DFT results

With Stillinger-Weber (force field), we obtain for Cd4HgSe5 in R3m a shear modulus (Hill average) of 28.37 GPa, a Young's modulus (Hill average) of 72.25 GPa, an elastic constant C11 of 93.91 GPa, an elastic constant C12 of 34.28 GPa, an elastic constant C13 of 31.25 GPa and an elastic constant C33 of 96.98 GPa.
With PBEsol, we obtain for SrGeH6 in R-3m a computed band gap of 0.28 eV.
Calculations on a (0001)-oriented slab of Pt2Cu (thickness ≈ 13 Å) with MS0 yield a work function of 5.77 eV.
Calculations on the (110) surface of EuHg in Pm-3m (13.4 Å film) with PBEsol yield a mean distance to the nearest neighbour of 3.238 Å, a distance between the film's outermost nuclei of 10.75 Å and a shortest distance between two atoms of 3.203 Å.